Simulation summary

cubic ZrN (#225) (under [111] uniaxial compressive stress) was studied in DFT-r2SCAN, where its smallest zirconium–nitrogen separation at maximum stress between atoms that were neighbours at zero strain equals 2.28 Å and its longest Zr-N distance at maximum stress among pairs that are neighbours in the undeformed lattice equals 2.28 Å.